1. Ni3Sn2Bi2 in C2/m, (001) surface, 15.7 Å film: DFT (PBEsol) mean density of states in a window of roughly ±0.2 eV centred on E_F 0.509 states/eV per atom
2. Ag in R-3m: PW91 mean density of states in a window of roughly ±0.2 eV centred on E_F 0.277 states/eV per atom, average band velocity magnitude at E_F 13.60 10⁵ m/s
3. Bh-ordered CoPt(11-20) slab, d_slab = 8.0 Å: DFT (PBE) mean density of states in a window of roughly ±0.2 eV centred on E_F 1.302 states/eV per atom, spin polarization near the Fermi level -75.83 %, maximum spin magnetic moment on a single atom 2.068 μB
4. Al₂Cu₃(1 0 0) slab in C2/m, No. 12, d_slab = 3.5 Å: DFT (PBEsol) mean density of states in a window of roughly ±0.2 eV centred on E_F 0.381 states/eV per atom